Computed values

At the GFN1-xTB (tight binding) level, SnGe [R-3m] (at 2 GPa) shows a volume of 27.7 A^3/atom.